First-principles data

We ran HSE06 on Ru3Nb2TaGeSi2 (Amm2, No. 38) (remark: doubtful: it includes the strain energy of another functional's geometry) and found that its energy of formation is -0.70 eV per atom.

We ran SevenNet-0 (machine-learned potential) on TaMo2 (P4/mmm) and found that its bulk modulus is 226 GPa.

When InCuHf2 (I4/mmm, No. 139) is calculated with r2SCAN, the lattice constant a is 4.427 Å, the lattice constant c is 15.42 Å, the density is 11.77 g/cm³, the mean distance to the nearest neighbour is 2.843 Å and the shortest distance between two atoms is 2.743 Å.

We ran PBEsol on a N dopant on an O site (NO) in a sheet of TlOsOCl4 (on 1 of 4 sublattice sites) and found that its work function is 6.32 eV.

When the (10-10) surface of MgCdZnSe3 (P63mc) (10.8 Å film) is calculated with r2SCAN+D3(BJ), the electron affinity is 3.85 eV.

We ran r2SCAN on a neutral In monovacancy (VIn) in ordered In0.5Ga0.25Al0.25N (Amm2, No. 38) (32-atom simulation cell) and found that its net spin moment of the cell is 3 μB and its largest spin moment on one atom is 0.651 μB.

When a (11-20) slab of ZnCo3 (P-6m2, No. 187) (7.5 Å slab) is calculated with PBEsol, the work function is 4.46 eV.

We ran rVV10 on MoSnS3Se (C2/m, No. 12) and found that its density of states within about 0.4 eV of the Fermi level is 0.494 states/eV per atom.

When a (110) slab of ordered Sc0.5In0.25Al0.25N (P4/mmm, No. 123) (6.7 Å slab) is calculated with HSE12, the ionization potential is 4.62 eV.

When a W dopant on a Ta site (WTa) in ordered Ta0.5Nb0.5NiAl2 (Cm, No. 8) (on 1 of 4 sublattice sites) is calculated with HSE06, the substitution energy is 0.22 eV.

We ran PBEsol on P substituting for Se (site 2 of 3) in Zn6S2Se3Te (Cm) (1 in 9) and found that its substitution energy is 1.60 eV.

When a neutral La monovacancy (VLa) (9-fold site) in Sn5La8P (I-4, No. 82) (28-atom simulation cell, with respect to the elemental phases) is calculated with PBEsol, the defect formation energy is 2.49 eV.

When the (100) surface of Cs2HfCl4Br2 (C2/m) (19.1 Å film) is calculated with HSE06, the calculated smallest direct gap is 5.079 eV.

We ran r2SCAN on a Co dopant on an Ag site (CoAg) in 2H-silver aluminum oxide (on 1 of 8 sublattice sites) and found that its lattice constant a is 2.876 Å, its lattice constant c is 12.16 Å, its mean distance from the doped site to its 2 nearest neighbours is 1.932 Å and its change in volume per atom is -1.008 %.

We ran PET-OMat-S (machine-learned potential) on Pt2NiRh21 (Immm, No. 71) and found that its bulk modulus is 242 GPa.

We ran r2SCAN on NiCoRuV (Pmmm, No. 47) (remark: doubtful) and found that its energy of formation is -0.18 eV per atom.